Pd5GaAs (space group P4/mmm) by DFT-r2SCAN -> rigidity modulus 65.3 GPa, E 174 GPa, Poisson's ratio ν 0.33, mass per unit volume 10.4 g cm⁻³, bulk modulus (K) 169 GPa, universal anisotropy factor AU 0.29
Sr3Sn2O7 (space group Cmcm) by DFT-r2SCAN -> tin 5s occupation number per atom 0.6, normalized first moment of the occupied Sn 5s projected density of states about the VBM -6.32 eV, tin 5p occupation number per atom 0.9, normalized first moment of the occupied Sn 5p projected density of states about the VBM -3.49 eV, oxygen 2p occupation number per atom 5.2, normalized first moment of the occupied O 2p projected density of states about the VBM -1.49 eV
La2Pd2GeP (space group P-6m2) by DFT-r2SCAN -> cell volume per atom 22 Å³/atom
La6CoSn2 (space group Fm-3m) by DFT-r2SCAN (remark: metallic, and in good metals electrons carry most of the heat) -> B/G 1.73, longitudinal elastic wave velocity (vl) 3.26 km s⁻¹, sound velocity vT (shear mode) 1.86 km s⁻¹, vm 2.07 km s⁻¹, ΘD 196 K, κL,min 0.39 W/mK
Ba4LaIr3O12 (space group C2/m) by DFT-r2SCAN -> slope of Eg versus pressure -12.8 meV/GPa, calculated hydrostatic deformation potential of the gap (dE_g/dlnV) 1.41 eV, calculated hydrostatic deformation potential of the lowest direct gap (dE/d ln V) 1.19 eV, slope of ln(magnetic moment) vs. ln(volume) 1.25, bulk modulus (K) 110 GPa
ScCrBr6 (space group P-31c) by r2SCAN+U+rVV10 -> mean Bader basin volume V_Bader of Sc 10.2 Å3, mean Bader basin volume V_Bader of Cr 10.1 Å3, mean Bader basin volume V_Bader of Br 34.5 Å3
CaAg8Zn4 (space group I4/mmm) by DFT-r2SCAN -> volume-normalised absorption cross-section of a small spherical particle in water over 400–700 nm 19 μm²/μm³, volume-normalised absorption cross-section of a small spherical particle in water over 700–1350 nm 2.4 μm²/μm³
K3ZnIn3Br8 (space group R-3m) by r2SCAN+rVV10 -> Zn–Br nearest-neighbor distance 2.66 Å, K–Br nearest-neighbor distance 3.20 Å, In–Br nearest-neighbor distance 3.26 Å
BaCaPt8B2 (space group P6/mmm) by DFT-r2SCAN -> zz component of the Ba electric-field-gradient tensor in its principal axis system 13.3 ×10²¹ V/m², (Vxx − Vyy)/Vzz at the Ba site 0.00, magnitude of CQ(Ba) 75.9 MHz, highest zero-field quadrupole resonance frequency of the Ba nuclei 38.0 MHz, zz component of the Ca electric-field-gradient tensor in its principal axis system 2.62 ×10²¹ V/m², (Vxx − Vyy)/Vzz at the Ca site 0.00
Sr3Mg3Ga8 (space group Immm) by DFT-r2SCAN -> reflectance at 450 nm 64 %, reflectance at 550 nm 60 %, reflectance at 633 nm 58 %, reflectance at 650 nm 58 %
La5As4N (space group I4) by r2SCAN+rVV10 -> electron effective mass 0.21 mₑ
La3Mg3Pt2Au (space group P-62m) by DFT-r2SCAN -> gold 5d occupation number per atom 9.7, centre of gravity of the occupied Au 5d states with respect to the Fermi energy -5.15 eV